Calculated properties

Calculations on a (100)-oriented CrP surface (I41md) (7.5 Å film) with DFT (r2SCAN) yield a density of electronic states g(E) within roughly 0.2 eV on either side of the Fermi level of 0.629 states/eV per atom, a spin polarization near the Fermi level of 8.39 % and a largest local spin magnetic moment μ_spin of 3.505 Bohr magnetons.

With DFT-PBEsol, we obtain for MoW2Al3O12 (C2/m) a ΔH_f of -2.55 eV atom⁻¹.

With hybrid DFT (HSE06), we obtain for a (10-10)-oriented Mg3RuRh2Sn3 surface (P-62m) (6.5 Å film) a theoretical E_g of 0.00 eV.

With r2SCAN+D3(BJ)-ATM, we obtain for iodine on the sulfur site (site 2 of 2) in 4H-SnS2 (1 in 16) a substitution energy E_sub of 0.71 eV.

Calculations on rutile HfO2 (P42/mnm) with DFT (r2SCAN) yield an a of 4.816 Å, a c-axis lattice parameter of 3.206 Å, a crystallographic density D_x of 9.399 g/cm^3, a ⟨d_NN⟩ of 2.078 Å and a minimum distance between any two atoms of 2.078 Å. Experimentally, HfO2 (phase not stated) has a density of 10.2 g/cm³.

Calculations on a (11-20)-oriented Ni2CuAl2 surface (R3m) (5.3 Å film) with HSE03 yield a density of electronic states g(E) within roughly 0.2 eV on either side of the Fermi level of 0.371 states/eV per atom.

With r2SCAN+D3(BJ), we obtain for a neutral vacancy on the tungsten sublattice (next to 6 S) in WSTe (P-6m2) (24-atom cell, from the pure elements) a defect formation enthalpy ΔH_f of 5.67 eV.

Calculations on molybdenum on the vanadium site in HfV6Ge6 (P6/mmm) (1 in 18) with r2SCAN+D3(BJ)+SOC (remark: doubtful: it includes the strain energy of another functional's geometry) yield a substitution energy E_sub of 0.59 eV.

With DFT (r2SCAN), we obtain for a (101)-oriented Sc2As surface (P4/nmm) (13.9 Å film) a density of electronic states g(E) within roughly 0.2 eV on either side of the Fermi level of 1.035 states/eV per atom.

Calculations on a neutral Ag vacancy in AgInBi (F-43m) (24-atom cell) with hybrid DFT (HSE06) yield a density of electronic states g(E) within roughly 0.4 eV on either side of the Fermi level of 0.473 states/eV per atom.

With DFT-PBEsol, we obtain for YMn3Al3GaO12 (R-3) (remark: not the ground state) a magnetic moment of 0.60 μ_B/atom.

Calculations on Al2GeO5 (Cmcm) with DFT-PBEsol yield a theoretical E_g of 3.99 eV.

With hybrid DFT (HSE06), we obtain for a film with its surfaces parallel to the (110) planes of Au2Al (about 8 Å thick, with In for the outermost Al) a density of electronic states g(E) within roughly 0.2 eV on either side of the Fermi level of 0.302 states/eV per atom.

With DFT (r2SCAN), we obtain for cesium on the barium site in tetragonal BaWO4 (1 in 4) an a of 5.739 Å, a c-axis lattice parameter of 12.78 Å, a mean distance between the dopant and its 8 nearest neighbours of 2.954 Å and a volume change per atom of 4.175 %.

Calculations on lead on the scandium site in BaSc2Te4 (Cmcm) (1 in 8) with r2SCAN+rVV10 yield a substitution energy E_sub of 3.28 eV.

With DFT-PBEsol, we obtain for As substituting for Si in Cu2HgSiS4 (Pmn21) (1 in 4) a substitution energy E_sub of 2.43 eV.

Calculations on the (11-20) surface of LuBiO3 (R3c) (8.8 Å film) with hybrid DFT (HSE06) yield a theoretical E_g of 3.56 eV.

Calculations on the (010) surface of Ga2Al3P4As (Imm2) (5.8 Å film) with rSCAN yield an electron affinity of 5.11 eV.

Calculations on a (110)-oriented Cu2SnS2Se surface (Cmc21) (17.3 Å film) with HLE17 yield an ionization potential of 6.28 eV.

With DFT-PBEsol, we obtain for Sc5Rh2Au (Fmmm) a density of electronic states g(E) within roughly 0.4 eV on either side of the Fermi level of 0.942 states/eV per atom.

With DFT (LDA), we obtain for a (110)-oriented NbVMn2 surface (P4/mmm) (8.3 Å film) a theoretical E_g of 0.00 eV.

With hybrid DFT (HSE06), we obtain for a (010)-oriented Pt5NiGe4 surface (Amm2) (3.5 Å film) (remark: doubtful: it includes the strain energy of another functional's geometry) a surface energy per unit area of 0.87 J/m^2.

Calculations on a film with its surfaces parallel to the (110) planes of CdO (about 11 Å thick, with Mg for the outermost Cd) with hybrid DFT (HSE06) yield a theoretical E_g of 1.93 eV.

Calculations on a (11-20)-oriented Hf4SbAs2P surface (P-6m2) (9.4 Å film) with r2SCAN+rVV10 (remark: doubtful: it includes the strain energy of another functional's geometry) yield a surface energy per unit area of 1.74 J/m^2.

With BEEF-vdW, we obtain for the (100) surface of UCoP2 (P4/nmm) (3.7 Å film) (remark: doubtful) a work function of 4.55 eV.

With hybrid DFT (HSE06), we obtain for iodine on the selenium site in a sheet of VSe2 (4.17% I) (remark: doubtful) an ionization potential of 5.87 eV.

Calculations on Th2Pb2IBr11 (P1) with DFT-PBEsol yield a mean electronic dielectric constant ε_∞ of 4.530 and a polarization-averaged long-wavelength refractive index of 2.128.

Calculations on phosphorus on the sulfur site (site 1 of 7) in Mo2V2S7Se (P1) (1 in 14) with rVV10 yield a substitution energy E_sub of 1.69 eV.

With hybrid DFT (HSE06), we obtain for a (010)-oriented YCuO3 surface (Pbcm) (18.2 Å film) a ⟨d_NN⟩ of 1.902 Å, a geometric slab thickness excluding atomic radii of 16.41 Å and a minimum distance between any two atoms of 1.786 Å.

Calculations on Ti3MoSi4 (Cmc21) with WC yield a theoretical E_g of 0.00 eV.

Calculations on a (101)-oriented Hf3RhCo2 surface (P4/mmm) (11.9 Å film) with N12 (remark: doubtful) yield a work function of 3.58 eV.

Calculations on a (110)-oriented pyrite-type GeN2 surface (9.9 Å film) with MS-B86bl yield a theoretical E_g of 0.00 eV.